We ran DFT (r2SCAN) on trigonal Y3Ga5SiO14 (P3, trigonal) and found that its volume is 11.9 Å³ per atom.